Simulation summary

At the r2SCAN level, FeZr31N32 (Pm-3m) shows a heat of formation of -1.88 eV/atom.
According to r2SCAN+rVV10, La4Pd3Bi8 (P-4m2) has a heat of formation of -0.82 eV/atom.
At the r2SCAN+rVV10 level, Y2InSe (R-3m) shows a heat of formation of -1.31 eV/atom.
According to r2SCAN+rVV10, La5Pb2Sb (Pbam) has a heat of formation of -0.86 eV/atom.
At the r2SCAN level, HfSi2O6 (C2/c) shows a heat of formation of -3.23 eV/atom.
According to HSE06, Mg3Se2S (Cc) has a heat of formation of -1.46 eV/atom.
According to PBEsol, Zr2Zn3Al (R-3m) has a heat of formation of -0.40 eV/atom.
According to r2SCAN, Sc11Ir4 (Fm-3m) has a heat of formation of -0.75 eV/atom.
At the optB86b-vdW level, Ti3Nb2 (I4/mmm) shows a heat of formation of 0.07 eV/atom.
According to r2SCAN, La5Ni2Al3 (Cmcm) has a heat of formation of -0.42 eV/atom.
At the r2SCAN level, La (lanthanum) (P63/mmc) (no spin) shows a heat of formation of 0.01 eV/atom.
At the r2SCAN level, ThCu3 (P63/mmc) shows a heat of formation of -0.09 eV/atom.
At the r2SCAN level, In7AlSb8 (F-43m) shows a heat of formation of -0.24 eV/atom.
At the r2SCAN level, Th2Ni5B4 (C2/m) shows a heat of formation of -0.53 eV/atom.
According to r2SCAN+rVV10, BiSnSe2F (P4/nmm) has a heat of formation of -0.97 eV/atom.
According to r2SCAN, RbBiO3 (R-3) has a heat of formation of -1.26 eV/atom.